Calculated properties

Br-adsorbed GaAs(110) (θ = 17.7 Br/nm², initially adsorbate-free surface) (A = 1.35 nm² per surface cell) was studied in r²SCAN+rVV10 (remark: a lower structure may exist; a rebuilt layer, which a real surface needn't reach), where its avg. Bader charge of added Br (bonded to 2 Ga, ≥1 of them > 0.6 Å above it) equals -0.52 e and its mean length of the bonds from added Br to its Ga neighbours (2 bonded, one or more over 0.6 Å higher than the Br) equals 2.497 Å. A Mg substitutional on Ga next to an Al substitutional on Ga in β-Ga2O3 (most stable geometry for each charge state) was studied in DD-r²SCAN (remark: not checked against measurements), where its trace of the relaxation volume tensor for q = +1, E_F at the VBM equals 2.2 Å^3 and its V_rel (q = +1, E_F = CBM) equals 9.4 Å^3. Within r²SCAN, a Ga-vacancy complex in Ge (at the measured lattice, charge -1, atom: Ge with 1 Ga at 2.42 Å and 3 Ge at 2.44 to 2.47 Å, 2.4 Å from the defect) (remark: the ground state's spin is unsure) is found to have a Ge Bader charge q (ground state) of -0.11 e and a Δq_Bader(Ge) relative to the pristine bulk of -0.11 e. Within PBEsol on HSE06 geometries, a Zn substitutional on Sn next to a Ta substitutional on Sn in rutile SnO2 (P42/mnm, tetragonal) (charge 0, spin 1/2, about Cs symmetry, nucleus: Sn with 6 O at 2.01 to 2.14 Å, 2.14 Å from the atom with the most spin) (remark: the isotropic part lacks core polarization) is found to have an a_iso(¹¹⁹Sn) of 162 MHz and an axial component b of the tin-119 hyperfine tensor (A∥ = A_iso + 2b) of 3.57 MHz. Within r²SCAN+rVV10 on rescaled r²SCAN geometries, vacancy-trapped nitrogen in hexagonal Re (P63/mmc, hexagonal) (vacancies in thermal equilibrium, NH3 and H2 partial pressures of 1 bar each, neglecting compound formation) (remark: not checked against measurements) is found to have a base-10 logarithm of the solid solubility of nitrogen at 100 °C in atoms per matrix atom of -40.2, a base-10 logarithm of the solid solubility of nitrogen at 400 °C in atoms per matrix atom of -21.4 and a base-10 logarithm of the solid solubility of nitrogen at 800 °C in atoms per matrix atom of -12.5. A Sc substitutional on Y in cubic Y2O3 (Y site, CN = 6 (O), d_avg = 2.28 Å, M = 1 μB (q = +1), 0 μB (q = 0)) was studied in DD-r²SCAN (remark: such values missed their lab check), where its vertical photoluminescence energy for electron capture at charge +1 equals 4.37 eV. Migration of the Mg interstitial in hexagonal AlTi2N (P63/mmc, hexagonal) was studied in PBEsol on r²SCAN geometries (remark: not checked against measurements; a structure wasn't relaxed in its final electronic state), where its activation energy for migration within the (001) plane equals 0.32 eV, its upper bound on the 3D migration barrier equals 7.44 eV and its transition-state solution energy of Mg, highest saddle, vs. elemental bulk Mg equals 3.65 eV. Ru on Si's site in 4H-SiC (P63mc) (4H polytype, charge -1, spin 1/2, on the hexagonal site of Si, about Cs symmetry, nucleus: C with 3 Si at 1.85 to 1.87 Å and 1 Ru at 2.00 Å, 2.0 Å from the atom with the most spin, mean of 2 alike) was studied in HSE06, where its principal ¹³C hyperfine coupling constant of smallest magnitude equals -2.67 MHz, its intermediate-magnitude principal value of the ¹³C hyperfine tensor equals -11.7 MHz, its A(¹³C) principal value (largest in magnitude) equals -12.7 MHz and its core contribution to A_iso(¹³C) equals -1.46 MHz. Within harmonic transition-state theory on rev-vdW-DF2, CH3OH* → CH3O* + H* on Ru(0001) precovered with 11.8 O/nm² (lateral cell area: 1.02 nm²) (remark: this method missed its lab check on clean surfaces' barriers) is found to have a log10 k_fwd (s⁻¹) at 200 °C of 1.4, a log10 k_fwd (s⁻¹) at 300 °C of 3.4, a log10 k_fwd (s⁻¹) at 400 °C of 4.8, a lg(k_rev/s⁻¹) at 300 °C, site-normalised, unit coverages of 6.1 and a log₁₀ of the reaction probability per gas-surface collision at 300 °C, without blocking by the layer of -7.3. Si-site Ta at the symmetric tilt grain boundary with (112) boundary plane and [1-10] tilt axis in C11b WSi2 (solute on the Si site 2.8 Å away from the interface plane, boundary area of 0.82 nm² per solute atom) was studied in r²SCAN (remark: not checked against measurements), where its E_seg relative to a substitutional site in bulk WSi2 (negative if bound) equals -1.01 eV. A Zn atom (with a share of the trapped electrons; neighbours O at 1.92, 2.03 and 2.09 Å; nearest metal Zn at 2.58 Å; 1.6 Å from the defect) at an O vacancy (charge 0; the missing O was bonded to 3 In and 2 Zn; nearest metals Zn at 1.6 Å, In at 1.9 Å, In at 2.4 Å, Zn at 2.4 Å and In at 2.7 Å) in amorphous indium zinc oxide with an atomic In:Zn ratio of 1:2 was studied in r²SCAN (remark: not checked against measurements; a learned potential made the glass; includes a lasting rearrangement of the glass; with the core hole its sign may differ), where its initial-state ΔBE(Zn 1s) vs. the Zn mean in the defect-free film equals 0.60 eV and its initial-state zinc 1s core-electron binding energy minus that of the same atom without the defect equals 0.56 eV. Within ωB97X-D3(BJ), the transition state of the gas-phase addition Mo((CH3)3CN)2Cl2 + H2 → MoH((CH3)3CNH)((CH3)3CN)Cl2 (singlet path) is found to have a breaking H-H bond distance of 1.15 Å, a Mayer BO (H-H, breaking) of 0.32, a length of the developing molybdenum–hydrogen bond of 1.78 Å, a Mayer bond index for the forming Mo-H bond of 0.66, a length of the developing hydrogen–nitrogen bond of 1.33 Å and a Mayer bond index for the forming H-N bond of 0.35. CH3OH(ads) → CH3O(ads) + H(ads) on Ir(111) with 1.9 nm⁻² of preadsorbed hexafluoroacetylacetonate (1.61 nm² cell, hfac: hexafluoroacetylacetonate) was studied in optB88-vdW//rev-vdW-DF2 (remark: the same calculation in rev-vdW-DF2 missed its lab check on clean surfaces' barriers; the barrier may be too high, as the path starts above the reactants' lowest state; the clean surface's cell may differ in width), where its change in apparent activation energy relative to the clean surface, both measured from the gas phase equals 0.10 eV. Os diffusion by exchange with a vacancy in cubic TiC (Fm-3m, cubic) (C-site substitutional–vacancy pair, vacancy also on the C site) was studied in optB86b-vdW on r²SCAN geometries (remark: not checked against measurements; an upper bound; activation energies built on it missed their lab check), where its migration energy for three-dimensional diffusion equals 1.90 eV and its highest transition-state energy among the impurity hops, referenced to the ground-state impurity–vacancy complex equals 0.80 eV. Within r²SCAN+rVV10 on rev-vdW-DF2 geometries, an ordered monolayer of the phosphonic acid C12H27O3P (R-PO(OH)2 → RPO3H* + H*, R = dodecyl, H* on a surface anion) on clean rutile GeO2 (110) surface (3.74 molecules/nm², 2 per cell) (remark: not checked against measurements; sensitive to the slab's thickness) is found to have an energy of reaction per attached molecule starting from the unfunctionalised substrate and the gas (negative if downhill) of -3.88 eV. Within DD-r²SCAN, a Tc substitutional on In in bixbyite In2O3 (In site with 6 O ligands, mean bond length 2.18 Å, net spin moment 2 μB when the charge is +2 and 3 μB when it is +1, metastable geometry at charge +2) (remark: the host also self-traps holes; such values missed their lab check) is found to have an E_em for hole capture at q = +1 (vertical, if radiative) of 0.22 eV and a Franck-Condon photoionization energy for hole release from charge +2 of 2.09 eV. An ordered monolayer of the carboxylic acid C5H10O2 (R-COOH → RCOO* + H*, R = butyl, H* on a surface anion) on clean rutile TiO2 (110) surface was studied in optB88-vdW on rev-vdW-DF2 geometries (remark: not checked against measurements; sensitive to the slab's thickness; a small difference, which magnifies errors; at one density or more, not every molecule is bonded to the surface; at one density or more, protons moved, so the layer isn't quite the equation's product), where its reaction energy per additional molecule as coverage goes from 3.49 to 5.23 nm⁻² (negative if favourable) equals -1.2 eV. a bilayer of GaSe-type Ga2SSe (S-Ga-Ga-Se from the bottom) on PtSe2 with its upper layer shifted 5/12 of the cell's long diagonal from AbC CbbC stacking (letters from the bottom, anions uppercase, strained to a common lattice, AbC AccA reached at 1/3) was studied in r²SCAN+rVV10 (remark: not checked against measurements), where its energy relative to AbC AccA stacking equals 9.02 meV per unit cell, its distance from the top atomic plane of the lower layer to the bottom atomic plane of the upper layer equals 3.218 Å and its change in electrostatic potential from the bottom vacuum to the top vacuum equals 343.3 mV. Al(C2H5)3Br* + ZrBr3* → Al(C2H5)2Br* + Zr(C2H5)Br3* on the Al-terminated (110) surface of D0₂₃ ZrAl3 was studied in RPBE//rev-vdW-DF2, where its E_a relative to separately adsorbed reactants equals 0.73 eV. Within r²SCAN on r²SCAN+rVV10 geometries, a C atom (bonded to 2 C, and to 2 Rh of the surface) of intact adsorbed dicobalt hexacarbonyl tert-butylacetylene on bare Rh(111) (coverage 1.01 per nm²) (remark: partly dissociated, with a bond stretched by over 18%; at best metastable, as a reacted form is lower) is found to have a ground-state QTAIM charge of C of -0.17 e, a C Bader charge (core-hole state, incl. hole charge) of -1.06 e and a core-hole-induced increase in the adsorbate's Bader electron count (overestimates CT) of 1.10. the reaction SiF2N(CH3)2* → N(CH3)2* + SiF2* on Mo/Si-terminated tetragonal MoSi2(110) was studied in r²SCAN+rVV10//rev-vdW-DF2 (remark: the same calculation in rev-vdW-DF2 missed its lab check), where its barrier height from the adsorbed reactant to the transition state equals 1.11 eV. Within r²SCAN+rVV10//rev-vdW-DF2, SiH2I2 on NiSi(111) (Ni/Si termination) precovered by 1-dimethylamino-2-propoxide at 1.9 per nm² (1.54 nm² cell, dmap: 1-dimethylamino-2-propoxide) (remark: the same calculation in rev-vdW-DF2 missed its lab check on clean surfaces; the layer has a lower arrangement that the search missed) is found to have an energy of adsorption (negative = exothermic) of -1.02 eV. The reaction Ga-O + HBr → Ga-Br + H-O of one molecule with one Ga-O bond in amorphous InGaZnO4 (at one 1.84 Å bond picked as typical, with the attacked Ga bonded to 4 O, and the leaving O to 2 Ga and 1 Zn at angles of 115° and 122° to the bond) was studied in r²SCAN on r²SCAN+rVV10 geometries (remark: the same calculation in r2SCAN+rVV10 missed its lab check on reaction energies; a learned potential made the glass; other bonds change too; the search is unsure in glasses with a metal; the molecule splits at another bond first; the attacked bond doesn't fully break), where its product-state energy with the free molecule plus empty glass as the zero of energy (negative = more stable) equals 2.13 eV. Within G0W0@ωB97X-D3(BJ)//ωB97X-D3(BJ), gaseous Ga(NMe3) (name: (trimethylamine)gallium) (remark: not checked against measurements) is found to have a BE of occupied level 1 (levels counted from the highest, degeneracies grouped) of 4.8 eV, a BE of occupied level 2 (levels counted from the highest, degeneracies grouped) of 8.6 eV, a BE of occupied level 3 (levels counted from the highest, degeneracies grouped) of 9.1 eV, a BE of occupied level 4 (levels counted from the highest, degeneracies grouped) of 11.2 eV, a BE of occupied level 5 (levels counted from the highest, degeneracies grouped) of 11.7 eV and a BE of occupied level 6 (levels counted from the highest, degeneracies grouped) of 13.6 eV.